clean NiSi(010) surface (indexed in Pnma with b as the shortest axis), C atom (bonded to 2 C and N; one of 2 alike) of intact adsorbed benzotriazole, adsorbed at a surface density of 0.89 × 10¹⁴ per cm² by RPBE ΔSCF on r2SCAN+rVV10 geometries (remark: its lab check passed, but had no case like this; the thin slab distorts; the surface is metastable, as it has a lower form) → core-level C 1s binding energy (from the Fermi level, calibrated to one measured line) 285.47 eV
bare W(110) surface, C atom (in C2H5Al; bonded to 2 H, C and Al) of reacted AlEt3 (split into C2H5Al (on W) and 2 × C2H5 (on W)), adsorbed at a surface density of 0.88 × 10¹⁴ per cm² by r2SCAN ΔSCF on r2SCAN+rVV10 geometries (remark: its lab check passed, but had no case like this; other products may be lower; a charge-transfer final state, so the main line may lie higher) → core-level C 1s binding energy (from the Fermi level, calibrated to one measured line) 283.69 eV
amorphous HfO2 surface at a coverage of 6.7 OH per nm², C atom (bonded to H and 2 C; one of 5 alike) of intact adsorbed aniline, adsorbed at a surface density of 0.84 × 10¹⁴ per cm² by r2SCAN ΔSCF on r2SCAN+rVV10 geometries (remark: its lab check passed, but had no case like this; one small patch, and a learned potential made the glass) → core-level C 1s binding energy (from the vacuum level of the adsorbate-free surface, calibrated to one measured line) 289.46 eV
α-cristobalite SiO2(101) slab with single (Q3) silanols at a coverage of 4.9 nm⁻², C atom (bonded to H, 2 C and Mg; one of 8 alike) of intact adsorbed Mg(EtCp)2, adsorbed at a surface density of 0.61 × 10¹⁴ per cm² by r2SCAN ΔSCF on r2SCAN+rVV10 geometries (remark: its lab check passed, but had no case like this) → core-level C 1s binding energy (from the vacuum level of the adsorbate-free surface, calibrated to one measured line) 288.70 eV
clean Si(100)-p(2×2) surface with asymmetric dimers, C atom (in C2H5; bonded to 2 H and C, and to Si of the surface) of reacted AlEt3 (split into C4H10Al (on Si) and C2H5 (on Si)), adsorbed at a surface density of 0.85 × 10¹⁴ per cm² by r2SCAN ΔSCF on r2SCAN+rVV10 geometries (remark: its lab check passed, but had no case like this; other products may be lower) → core-level C 1s binding energy (from the vacuum level of the adsorbate-free surface, calibrated to one measured line) 288.97 eV
bare Ru(0001) surface, C atom (bonded to H, 2 C and Ru; one of 5 alike) of intact adsorbed (benzene)(1,3-cyclohexadiene)ruthenium, adsorbed at a surface density of 0.99 × 10¹⁴ per cm² by RPBE ΔSCF on r2SCAN+rVV10 geometries (remark: its lab check passed, but had no case like this; partly dissociated, with a bond stretched by over 18%; at best metastable, as a reacted form is lower) → core-level C 1s binding energy (from the Fermi level, calibrated to one measured line) 284.16 eV
Ir(111), with a quarter layer of O in fcc hollows (2×2), C atom (in C9H15Pt; bonded to H, 2 C and Pt; one of 3 alike) of the adsorbed product of the step Pt(MeCp)Me3 → C9H15Pt* + H* (Pt(MeCp)Me3 dissociates at a C-H bond of the ring's methyl), coverage 0.98 per nm² by PBEsol ΔSCF on r2SCAN+rVV10 geometries (remark: its lab check passed, but had no case like this; the product may have lower forms) → core-level C 1s binding energy (from the Fermi level, calibrated to one measured line) 284.63 eV
amorphous InGaZnO4 with 6.9 OH per nm², C atom (bonded to 3 H and N; one of 2 alike) of intact adsorbed HNMe2, coverage 0.86 per nm² by HSE06 ΔSCF on r2SCAN+rVV10 geometries (remark: its lab check passed, but had no case like this; one small patch, and a learned potential made the glass; the surface is metastable, as it has a lower form) → core-level C 1s binding energy (from the vacuum level of the adsorbate-free surface, calibrated to one measured line) 291.08 eV
beta-Ga2O3 (010) (clean surface), C atom (in C5HF6O2; bonded to O and 2 C, and to O of the surface) of reacted hexafluoroacetylacetone (enol) (split into C5HF6O2 (on Ga and O) and H (on O)), adsorbed at a surface density of 0.73 × 10¹⁴ per cm² by PBEsol ΔSCF on r2SCAN+rVV10 geometries (remark: its lab check passed, but had no case like this; the surface is metastable, as it has a lower form; other products may be lower) → core-level C 1s binding energy (from the vacuum level of the adsorbate-free surface, calibrated to one measured line) 294.12 eV
bare Mo(110) surface, C atom (bonded to H, 2 C and Ru, and to Mo of the surface; C-C 1.42 to 1.51 Å, C-Ru 2.23 Å, C-surface Mo 2.19 Å) of intact adsorbed (benzene)(1,3-cyclohexadiene)ruthenium, adsorbed at a surface density of 0.89 × 10¹⁴ per cm² by RPBE ΔSCF on r2SCAN+rVV10 geometries (remark: its lab check passed, but had no case like this; partly dissociated, with a bond stretched by over 18%) → core-level C 1s binding energy (from the Fermi level, calibrated to one measured line) 284.84 eV
amorphous Al2O3 surface at a coverage of 7.2 OH per nm², C atom (bonded to O and 3 C) of intact adsorbed tBuOH, adsorbed at a surface density of 0.90 × 10¹⁴ per cm² by r2SCAN ΔSCF on r2SCAN+rVV10 geometries (remark: one small patch, and a learned potential made the glass; the surface is metastable, as it has a lower form) → core-level C 1s binding energy (from the vacuum level of the adsorbate-free surface, calibrated to one measured line) 292.83 eV
bare, unpassivated (100) TiN, C atom (bonded to 3 H and N; one of 2 alike) of intact adsorbed SiMe3(NMe2), adsorbed at a surface density of 0.86 × 10¹⁴ per cm² by r2SCAN ΔSCF on r2SCAN+rVV10 geometries (remark: its lab check passed, but had no case like this; the hole is probably overscreened in this small cell) → core-level C 1s binding energy (from the Fermi level, calibrated to one measured line) 287.10 eV
bare Rh(111) surface, C atom (bonded to O and 2 C, and to Rh of the surface; C-O 1.40 Å, C-C 1.44 to 1.51 Å, C-surface Rh 2.08 Å) of intact adsorbed hexafluoroacetylacetone (enol), adsorbed at a surface density of 1.01 × 10¹⁴ per cm² by PBEsol ΔSCF on r2SCAN+rVV10 geometries (remark: its lab check passed, but had no case like this) → core-level C 1s binding energy (from the Fermi level, calibrated to one measured line) 286.02 eV
bare Cu(111), C atom (bonded to 2 H and 2 C) of intact adsorbed CpH, coverage 1.14 per nm² by r2SCAN ΔSCF on r2SCAN+rVV10 geometries (remark: its lab check passed, but had no case like this) → core-level C 1s binding energy (from the Fermi level, calibrated to one measured line) 284.98 eV
bare Co(0001) surface, C atom (in C3H7ClSi; bonded to 3 H and C) of reacted Si(nPr)Cl3 (split into C3H7ClSi (on Co) and 2 × Cl (on Co)), adsorbed at a surface density of 1.19 × 10¹⁴ per cm² by PBEsol ΔSCF on r2SCAN+rVV10 geometries (remark: its lab check passed, but had no case like this; other products may be lower; the hole is probably overscreened in this small cell; a charge-transfer final state, so the main line may lie higher) → core-level C 1s binding energy (from the Fermi level, calibrated to one measured line) 285.25 eV
bare, unpassivated (110) RuAl, C atom (bonded to 3 H and S) of intact adsorbed MeSH, adsorbed at a surface density of 1.00 × 10¹⁴ per cm² by PBEsol ΔSCF on r2SCAN+rVV10 geometries (remark: its lab check passed, but had no case like this; at best metastable, as a reacted form is lower) → core-level C 1s binding energy (from the Fermi level, calibrated to one measured line) 284.98 eV
gaseous tris(acetylacetonato)aluminium (Al(acac)3), C atom (bonded to H and 2 C; one of 3 alike), isolated, in vacuum by PBEsol ΔSCF on r2SCAN+rVV10 geometries (remark: its lab check passed, but lacked some of these elements) → core-level C 1s binding energy (from the vacuum level, calibrated to one measured line) 289.43 eV, core-level C 1s binding-energy shift (relative to C bonded to 4 H in gaseous CH4) -1.41 eV
a-Si3N4 with 4.3 NH2 sites and 4.3 NH sites per nm² of surface, C atom (in C5HF6O2, which has no bond to the surface; bonded to H and 2 C) of reacted hexafluoroacetylacetone (enol) (split into C5HF6O2 (with no bond to the surface) and H (on N)), adsorbed at a surface density of 0.86 × 10¹⁴ per cm² by PBEsol ΔSCF on r2SCAN+rVV10 geometries (remark: its lab check passed, but had no case like this; one small patch, and a learned potential made the glass; the surface is metastable, as it has a lower form; other products may be lower) → core-level C 1s binding energy (from the vacuum level of the adsorbate-free surface, calibrated to one measured line) 288.47 eV